First-principles data

[transition-state theory on optB88-vdW//r2SCAN+rVV10] a-Si3N4 with an areal density of 4.3 per nm² for NH2 and 4.3 per nm² for NH, MoF6 adsorbed on a full inhibitor layer of acetic acid (bound by AcOH + NH2* → C2H3O2* + NH3; 4.3 per nm²), less one molecule per cell,, supercell area of 1.16 nm² (remark: not checked against measurements; one patch of a glass that a learned potential made; the slab has a lower form; with estimated vibrations): Arrhenius activation energy for molecular desorption (400 °C) = 0.75 eV, base-10 logarithm of the rate constant for desorption of the intact molecule in s⁻¹ at 250 °C = 9.9, base-10 logarithm of the rate constant for desorption of the intact molecule in s⁻¹ at 400 °C = 11.6, base-10 logarithm of the rate constant for desorption of the intact molecule in s⁻¹ at 550 °C = 12.6
[transition-state theory on HSE06-D3(BJ)//r2SCAN+rVV10] amorphous WO3 with 4.1 OH per nm² (a model of tungsten's native oxide), dimethylbis(methylcyclopentadienyl)hafnium adsorbed, 1.46 nm² cell (remark: not checked against measurements; one patch of a glass that a learned potential made): Arrhenius activation energy for molecular desorption (250 °C) = 0.83 eV, base-10 logarithm of the rate constant for desorption of the intact molecule in s⁻¹ at 150 °C = 7.8, base-10 logarithm of the rate constant for desorption of the intact molecule in s⁻¹ at 250 °C = 9.7, base-10 logarithm of the rate constant for desorption of the intact molecule in s⁻¹ at 350 °C = 11.0, base-10 logarithm of the rate constant for desorption of the intact molecule in s⁻¹ at 450 °C = 11.9
[transition-state theory on ωB97M-V//r2SCAN+rVV10] non-crystalline SiO2 with 4.1 surface OH groups per square nanometer, dimethylbis(methylcyclopentadienyl)hafnium adsorbed on a full inhibitor layer of (dimethylamino)trimethylsilane (bound by SiMe3(NMe2) + H* → SiC3H9* + C2H7N; 2.8 per nm²), less one molecule per cell,, supercell area of 1.45 nm² (remark: not checked against measurements; one patch of a glass that a learned potential made; the slab has a lower form; with estimated vibrations): Arrhenius activation energy for molecular desorption (250 °C) = 0.83 eV, base-10 logarithm of the rate constant for desorption of the intact molecule in s⁻¹ at 150 °C = 8.5, base-10 logarithm of the rate constant for desorption of the intact molecule in s⁻¹ at 250 °C = 10.4, base-10 logarithm of the rate constant for desorption of the intact molecule in s⁻¹ at 350 °C = 11.7
[transition-state theory on HSE06-D3(BJ)//r2SCAN+rVV10] non-crystalline Al2O3 with 7.2 surface OH groups per square nanometer, MoO2Cl2 adsorbed on a full inhibitor layer of (dimethylamino)trimethylsilane (bound by SiMe3(NMe2) + H* → SiC3H9* + C2H7N; 2.7 per nm²), less one molecule per cell,, supercell area of 1.11 nm² (remark: not checked against measurements; one patch of a glass that a learned potential made; the slab has a lower form; with estimated vibrations): Arrhenius activation energy for molecular desorption (400 °C) = 1.58 eV, base-10 logarithm of the rate constant for desorption of the intact molecule in s⁻¹ at 250 °C = 2.1, base-10 logarithm of the rate constant for desorption of the intact molecule in s⁻¹ at 400 °C = 5.5, base-10 logarithm of the rate constant for desorption of the intact molecule in s⁻¹ at 550 °C = 7.7
[transition-state theory on rev-vdW-DF2//r2SCAN+rVV10] bare Mo(110) surface, Mo(CO)6 adsorbed on a full inhibitor layer of hexanethiol (bound by HexSH → C6H13* + S* + ½ H2; 2.6 per nm²), less one molecule per cell,, supercell area of 1.54 nm² (remark: not checked against measurements; the adsorbed molecule has taken so much charge that it has all but reacted; with estimated vibrations): Arrhenius activation energy for molecular desorption (250 °C) = 4.53 eV, base-10 logarithm of the rate constant for desorption of the intact molecule in s⁻¹ at 150 °C = -33.5, base-10 logarithm of the rate constant for desorption of the intact molecule in s⁻¹ at 250 °C = -23.1, base-10 logarithm of the rate constant for desorption of the intact molecule in s⁻¹ at 350 °C = -16.1
[transition-state theory on optB88-vdW//r2SCAN+rVV10] bare Cu(111), bis(ethylcyclopentadienyl)ruthenium adsorbed on a full inhibitor layer of 1,3-dimethylimidazol-2-ylidene (bound by IMe → C5H7N2* + ½ H2; 3.4 per nm²), 1.48 nm² cell (remark: not checked against measurements; with estimated vibrations): Arrhenius activation energy for molecular desorption (250 °C) = 0.75 eV, base-10 logarithm of the rate constant for desorption of the intact molecule in s⁻¹ at 150 °C = 9.3, base-10 logarithm of the rate constant for desorption of the intact molecule in s⁻¹ at 250 °C = 11.0, base-10 logarithm of the rate constant for desorption of the intact molecule in s⁻¹ at 350 °C = 12.2
[transition-state theory on ωB97M-V//r2SCAN+rVV10] hydroxylated m-ZrO2(-111) with 4.5 × 10¹⁴ bridging OH/cm², Mo(C6H6)2 adsorbed, supercell area of 1.33 nm² (remark: not checked against measurements; a structure isn't fully relaxed): Arrhenius activation energy for molecular desorption (250 °C) = 0.88 eV, base-10 logarithm of the rate constant for desorption of the intact molecule in s⁻¹ at 150 °C = 5.9, base-10 logarithm of the rate constant for desorption of the intact molecule in s⁻¹ at 250 °C = 7.9, base-10 logarithm of the rate constant for desorption of the intact molecule in s⁻¹ at 350 °C = 9.3, base-10 logarithm of the rate constant for desorption of the intact molecule in s⁻¹ at 450 °C = 10.2
[transition-state theory on rev-vdW-DF2//r2SCAN+rVV10] non-crystalline Ta2O5 with 4.7 surface OH groups per square nanometer, MoO2Cl2 adsorbed on a full inhibitor layer of trimethoxy(propyl)silane (bound by Si(nPr)(OMe)3 + H* → SiC5H13O2* + CH4O; 1.6 per nm²), supercell area of 1.27 nm² (remark: not checked against measurements; one patch of a glass that a learned potential made; the slab has a lower form; with estimated vibrations): Arrhenius activation energy for molecular desorption (400 °C) = 0.76 eV, base-10 logarithm of the rate constant for desorption of the intact molecule in s⁻¹ at 250 °C = 10.5, base-10 logarithm of the rate constant for desorption of the intact molecule in s⁻¹ at 400 °C = 12.1, base-10 logarithm of the rate constant for desorption of the intact molecule in s⁻¹ at 550 °C = 13.2
[transition-state theory on r2SCAN+rVV10] clean TiN(100) surface, Mo(C6H6)2 adsorbed on a full inhibitor layer of bis(dimethylamino)dimethylsilane (bound by SiMe2(NMe2)2 → SiC4H12N* + C2H6N*; 1.1 per nm²), less one molecule per cell,, supercell area of 1.78 nm² (remark: not checked against measurements; a structure isn't fully relaxed; its electronic state is in doubt; with estimated vibrations): Arrhenius activation energy for molecular desorption (250 °C) = 0.87 eV, log10(A_des / s⁻¹) for molecular desorption at 250 °C = 16.4, base-10 logarithm of the rate constant for desorption of the intact molecule in s⁻¹ at 150 °C = 6.1, base-10 logarithm of the rate constant for desorption of the intact molecule in s⁻¹ at 250 °C = 8.1, base-10 logarithm of the rate constant for desorption of the intact molecule in s⁻¹ at 350 °C = 9.4
[transition-state theory on r2SCAN+rVV10] bare Ru(0001) surface, (cyclopentadienyl)tris(dimethylamido)hafnium adsorbed on a full inhibitor layer of trichloro(propyl)silane (bound by Si(nPr)Cl3 → SiC3H7Cl* + 2 Cl*; 1.3 per nm²), supercell area of 1.57 nm² (remark: not checked against measurements; with estimated vibrations): Arrhenius activation energy for molecular desorption (250 °C) = 2.78 eV, log10(A_des / s⁻¹) for molecular desorption at 250 °C = 23.9, base-10 logarithm of the rate constant for desorption of the intact molecule in s⁻¹ at 150 °C = -9.2, base-10 logarithm of the rate constant for desorption of the intact molecule in s⁻¹ at 250 °C = -2.9, base-10 logarithm of the rate constant for desorption of the intact molecule in s⁻¹ at 350 °C = 1.4
[transition-state theory on optB88-vdW//r2SCAN+rVV10] bare W(110) surface, tetrakis(tert-butoxo)hafnium adsorbed on a full inhibitor layer of butanethiol (bound by BuSH → C4H9* + S* + ½ H2; 2.7 per nm²), less one molecule per cell,, supercell area of 1.48 nm² (remark: not checked against measurements; with estimated vibrations): Arrhenius activation energy for molecular desorption (250 °C) = 1.43 eV, base-10 logarithm of the rate constant for desorption of the intact molecule in s⁻¹ at 150 °C = 3.7, base-10 logarithm of the rate constant for desorption of the intact molecule in s⁻¹ at 250 °C = 7.0, base-10 logarithm of the rate constant for desorption of the intact molecule in s⁻¹ at 350 °C = 9.2
[transition-state theory on HSE06-D3(BJ)//r2SCAN+rVV10] Cl-terminated Si0.5Ge0.5(100)-(2×1) (one Cl per dimer atom), GeH4 adsorbed, supercell area of 1.22 nm² (remark: not checked against measurements; one random arrangement of the alloy): Arrhenius activation energy for molecular desorption (250 °C) = 0.07 eV, base-10 logarithm of the rate constant for desorption of the intact molecule in s⁻¹ at 150 °C = 12.4, base-10 logarithm of the rate constant for desorption of the intact molecule in s⁻¹ at 250 °C = 12.6, base-10 logarithm of the rate constant for desorption of the intact molecule in s⁻¹ at 350 °C = 12.7, base-10 logarithm of the rate constant for desorption of the intact molecule in s⁻¹ at 450 °C = 12.7
[transition-state theory on ωB97M-V//r2SCAN+rVV10] AlN(0001) with θ(NH2) = 0.75 and θ(NH3) = 0.25 per top-layer Al atom, bis(cyclopentadienyl)ruthenium adsorbed, supercell area of 1.00 nm² (remark: not checked against measurements; the polar slab has an unscreened field): Arrhenius activation energy for molecular desorption (250 °C) = 0.53 eV, base-10 logarithm of the rate constant for desorption of the intact molecule in s⁻¹ at 150 °C = 9.8, base-10 logarithm of the rate constant for desorption of the intact molecule in s⁻¹ at 250 °C = 11.1, base-10 logarithm of the rate constant for desorption of the intact molecule in s⁻¹ at 350 °C = 11.9, base-10 logarithm of the rate constant for desorption of the intact molecule in s⁻¹ at 450 °C = 12.4
[transition-state theory on optB88-vdW//r2SCAN+rVV10] bare C54 TiSi2(001) surface, tetrakis(dimethylamido)hafnium adsorbed on a full inhibitor layer of butylphosphonic acid (bound by BuPO3H2 → PC4H10O3* + H*; 3.8 per nm²), supercell area of 1.57 nm² (remark: not checked against measurements; the slab has a lower form; with estimated vibrations): Arrhenius activation energy for molecular desorption (250 °C) = 1.03 eV, base-10 logarithm of the rate constant for desorption of the intact molecule in s⁻¹ at 150 °C = 6.8, base-10 logarithm of the rate constant for desorption of the intact molecule in s⁻¹ at 250 °C = 9.2, base-10 logarithm of the rate constant for desorption of the intact molecule in s⁻¹ at 350 °C = 10.8
[transition-state theory on r2SCAN+rVV10] non-crystalline HfO2 with 6.7 surface OH groups per square nanometer, tetrakis(dimethylamido)hafnium adsorbed on a full inhibitor layer of 3-hexyne (bound by hexyne + H* → C6H11*; 2.5 per nm²), supercell area of 1.19 nm² (remark: not checked against measurements; one patch of a glass that a learned potential made; with estimated vibrations): Arrhenius activation energy for molecular desorption (250 °C) = 0.66 eV, log10(A_des / s⁻¹) for molecular desorption at 250 °C = 19.1, base-10 logarithm of the rate constant for desorption of the intact molecule in s⁻¹ at 150 °C = 11.2, base-10 logarithm of the rate constant for desorption of the intact molecule in s⁻¹ at 250 °C = 12.8
[transition-state theory on r2SCAN+rVV10] a-MoO3 surface (4.1 OH nm⁻²) representing the native oxide of molybdenum, tricarbonyl(trimethylenemethane)ruthenium adsorbed on a full inhibitor layer of acetic acid (bound by AcOH + OH* → C2H3O2* + H2O; 4.1 per nm²), supercell area of 1.46 nm² (remark: not checked against measurements; a structure isn't fully relaxed; one patch of a glass that a learned potential made; the reference layer relaxed to a lower form; with estimated vibrations): Arrhenius activation energy for molecular desorption (250 °C) = 0.50 eV, log10(A_des / s⁻¹) for molecular desorption at 250 °C = 17.6, base-10 logarithm of the rate constant for desorption of the intact molecule in s⁻¹ at 150 °C = 11.6, base-10 logarithm of the rate constant for desorption of the intact molecule in s⁻¹ at 250 °C = 12.8
[transition-state theory on HSE06-D3(BJ)//r2SCAN+rVV10] non-crystalline TiO2 with 4.1 surface OH groups per square nanometer, tricarbonyl(trimethylenemethane)ruthenium adsorbed on a full inhibitor layer of ethanol (bound by EtOH + OH* → C2H5O* + H2O; 4.1 per nm²), supercell area of 1.46 nm² (remark: not checked against measurements; one patch of a glass that a learned potential made; with estimated vibrations): Arrhenius activation energy for molecular desorption (250 °C) = 0.65 eV, base-10 logarithm of the rate constant for desorption of the intact molecule in s⁻¹ at 150 °C = 9.8, base-10 logarithm of the rate constant for desorption of the intact molecule in s⁻¹ at 250 °C = 11.3, base-10 logarithm of the rate constant for desorption of the intact molecule in s⁻¹ at 350 °C = 12.3
[transition-state theory on optB88-vdW//r2SCAN+rVV10] Cu2O(100) with bridging OH at an areal density of 5.6/nm², standing in for copper's native oxide, MoCl5 adsorbed on a full inhibitor layer of (dimethylamino)trimethylsilane (bound by SiMe3(NMe2) + H* → SiC3H9* + C2H7N; 2.8 per nm²), supercell area of 1.43 nm² (remark: not checked against measurements; its electronic state is in doubt; the adsorbed precursor is ionized, so this holds only at about one per cell; with estimated vibrations): Arrhenius activation energy for molecular desorption (400 °C) = 0.84 eV, base-10 logarithm of the rate constant for desorption of the intact molecule in s⁻¹ at 250 °C = 8.2, base-10 logarithm of the rate constant for desorption of the intact molecule in s⁻¹ at 400 °C = 10.1, base-10 logarithm of the rate constant for desorption of the intact molecule in s⁻¹ at 550 °C = 11.2